A two-dimensional (2D) nanosheet of Hf2Pt3S7Se3 [Cm] (2 layers thick) was studied in HSE06+D3(BJ), where its calculated band gap E_g equals 1.4 eV.